Calculated properties

When substitutional chlorine on the sulfur site in TaSnSSe3 in No. 156 (sublattice concentration 1/4) is calculated with r2SCAN+D3(BJ) (remark: doubtful: the average over energy may be far from the value at the Fermi level itself, and can even change the other way), the density of states N(E) averaged over approximately EF ± 0.4 eV is 0.279 states/eV per atom.

We ran HSE12 on substitutional palladium on the copper site (site 2 of 4) in SrCa3Cu4 in No. 156 (sublattice concentration 1/16) and found that its density of states N(E) averaged over approximately EF ± 0.4 eV is 0.475 states/eV per atom.

When Hf2ZrIrN in No. 63 is calculated with HSE, the density of states N(E) averaged over approximately EF ± 0.4 eV is 0.309 states/eV per atom.

We ran WC on Ba2Au4AgSi3 in P-4m2 and found that its density of states N(E) averaged over approximately EF ± 0.4 eV is 0.411 states/eV per atom.